Simulation summary

Compound & Symmetry & System & Method & Remark & Result \\
\hline
tetragonal Ir4 Ru1(110) surface & I4/m & 4.3 Å thick layer & HSE06 hybrid DFT & doubtful: it includes the strain energy of another functional's geometry & surface energy γ 3.75 J/m^2 \\
Bi2 F12 Zn1 & - & 2D slab & HSE06 hybrid DFT & - & calculated largest eigenvalue gap in the neighborhood of the Fermi level 4.875 eV; calculated electronic gap between occupied and empty levels 4.421 eV \\
orthorhombic Pd3 S1 & Cmcm & Sb_Pd defect (9-fold site), 1-in-24 replacement & BEEF-vdW & - & density of states N(E) averaged over approximately EF ± 0.4 eV 0.556 states/eV per atom \\
CaRhAl5 & P4/mmm & Pb substituting for Al (12-fold site), 1 in 20 & rev-vdW-DF2 & - & density of states N(E) averaged over approximately EF ± 0.4 eV 0.324 states/eV per atom \\
monoclinic ordered W0.5Mo4.5Ge3 & C2 & Nb_Mo defect (6-fold site), 1-in-18 replacement & MS0 & - & density of states N(E) averaged over approximately EF ± 0.4 eV 0.631 states/eV per atom \\
tetragonal Co4 Ga3 Ta1(100) surface & I4/mmm & 6.1 Å thick layer & DFT (PBEsol) & - & electron work function 4.87 eV \\
hexagonal Ga1 Mg1 Pd1(10-10) surface & P-62m & 14.9 Å thick layer & HSE06 hybrid DFT & - & electron work function 4.22 eV \\
tetragonal ordered Hf0.6Zr0.4C & I4/mmm & neutral H_i defect, 50-site supercell, all Δμ = 0 relative to the elemental phases & r2SCAN+rVV10 & doubtful: it includes the strain energy of another functional's geometry & formation energy 0.68 eV \\
tetragonal La1 Mg1 Rh1 Si2(100) surface & I-4m2 & 6.2 Å thick layer & r2SCAN meta-GGA & - & mean nearest-neighbour (NN) spacing 2.603 angstrom; height difference between the highest and lowest nuclei in the film 4.620 angstrom; minimum interatomic distance 2.415 angstrom \\
Sr2UCu2S5 & C2/m & (010) surface, 5.9 Å film & HSE06 hybrid DFT & - & magnetic moment 0.20 μ_B/atom \\
K2FeC4O4 & Fddd & Re substituting for Fe, 1 in 4 & r2SCAN meta-GGA & - & substitution energy E_sub 1.34 eV \\
tetragonal Mg2 Pt1 Si1 Sr1 & I4mm & - & r2SCAN meta-GGA & - & density of states N(E) averaged over approximately EF ± 0.2 eV 0.364 states/eV per atom \\
tetragonal As1 Mg1 Pt5 & P4/mmm & Ag_Mg defect, 1-in-4 replacement & r2SCAN meta-GGA & - & length of lattice vector a 3.949 angstrom; lattice constant c 7.176 angstrom; ⟨d⟩ from the doped site to its 12 NNs 2.823 angstrom; ΔV/V (per-atom volumes) 0.648 % \\
cubic Co1 Mn1 Ru1 V1 & F-43m & - & optB86b-vdW & - & magnetic moment 1.19 μ_B/atom \\
rhombohedral tin sesquioxide & R-3 & - & HSE06 hybrid DFT & - & calculated min. direct gap 3.502 eV; directional harmonic mean hole mass ⟨1/mh*⟩⁻¹ 0.612 m0 \\
tetragonal Al5 As6 Ga1 & P-4m2 & - & r2SCAN+D3(BJ) & - & calculated largest eigenvalue gap in the neighborhood of the Fermi level 1.779 eV; calculated electronic gap between occupied and empty levels 1.779 eV \\